Calculated properties

Rh2Sb (Pnma, orthorhombic) by r2SCAN → average Bader charge of Rh -0.34 e, average Bader charge of Sb 0.68 e
Ba2Pd5In4 (Fmmm) by r2SCAN → absolute value of eQV_zz/h at the indium nucleus 251 MHz, frequency of the uppermost In NQR line 41.3 MHz